Computed values

Q: What does r2SCAN on HSE06 geometries give for a vacancy–N defect pair (V_O–N_O) in α-Al2O3 (charge +2, spin 1/2, about C1 symmetry, nucleus: Al with 4 O at 1.80 to 1.92 Å and 1 N at 1.92 Å, 1.92 Å from the atom with the most spin)?
A: The ²⁷Al CQ is 9.67 MHz and the Voronoi spin population of the atom is -0.007 electrons.

Task: estimate the DFT-HSE06 result for a vacancy–O defect pair (V_N–O_N) in AlN (charge +1, spin 1/2, about Cs symmetry, nucleus: Al with 2 N at 1.88 Å and 1 O at 1.99 Å, with the most spin).
Answer: ²⁷Al CQ 15.5 MHz, EFG asymmetry (Vxx − Vyy)/Vzz 0.01, Voronoi spin population of the atom 0.229 electrons, s contribution to the site's PAW-sphere spin magnetisation 0.044 electrons, l = 1 component of the spin population in the atom's PAW sphere 0.047 electrons and d-orbital spin population in the atom's PAW sphere 0.006 electrons